Crystal	Space group	Method	RPA energy with respect to decomposition products [meV per atom]
orthorhombic BCMo2	Cmcm, #63	the RPA on the rivals' mixture (on r2SCAN's orbitals)	54
B8O	Cm	the RPA on the rivals' mixture (on r2SCAN's orbitals)	23
monoclinic CdCl3Li	P2_1/m, #11	the RPA on the rivals' mixture (on r2SCAN's orbitals)	12